DFT results

According to harmonic transition-state theory on RPBE//rev-vdW-DF2, the reaction HI* + O* → OH* + I* on Mo(111) has a log10 of the forward rate constant in s⁻¹ (200 °C, per site at unit coverages) of 12.5, a log10 of the forward rate constant in s⁻¹ (300 °C, per site at unit coverages) of 12.6, a log10 of the forward rate constant in s⁻¹ (400 °C, per site at unit coverages) of 12.6 and a log10 of the backward rate constant in s⁻¹ (300 °C, per site at unit coverages) of -4.4.
According to harmonic transition-state theory on r²SCAN+rVV10//rev-vdW-DF2, CH<sub>2</sub>OH* dissociation to CHOH* + H* on the NiSi(111) surface exposing both Ni and Si (remark: the same calculation in rev-vdW-DF2 missed its lab check on barriers; the barrier may be too low, as DFT didn't follow the whole path) has a log10 of the forward rate constant in s⁻¹ (200 °C) of 1.6, a log10 of the forward rate constant in s⁻¹ (300 °C) of 3.7, a log10 of the forward rate constant in s⁻¹ (400 °C) of 5.2 and a log10 of the backward rate constant in s⁻¹ (300 °C, per site at unit coverages) of 2.4.
At the harmonic transition-state theory on r²SCAN+rVV10//rev-vdW-DF2 level, the elementary step SiCl2CH3* + * → SiClCH3* + Cl* on NiSi2(111) with Si termination (remark: the same calculation in rev-vdW-DF2 missed its lab check on barriers) shows a log10 of the forward rate constant in s⁻¹ (200 °C) of 1.6, a log10 of the forward rate constant in s⁻¹ (300 °C) of 3.5, a log10 of the forward rate constant in s⁻¹ (400 °C) of 4.8 and a log10 of the backward rate constant in s⁻¹ (300 °C, per site at unit coverages) of 4.6.
According to harmonic transition-state theory on RPBE//rev-vdW-DF2, the bond scission of adsorbed BH<sub>2</sub>F that gives BH<sub>2</sub>* and F* on ruthenium (0001) (remark: a bond is so stretched that an adsorbate may be little more than its pieces) has a log10 of the forward rate constant in s⁻¹ (200 °C) of -3.5, a log10 of the forward rate constant in s⁻¹ (300 °C) of -0.8 and a log10 of the forward rate constant in s⁻¹ (400 °C) of 1.2.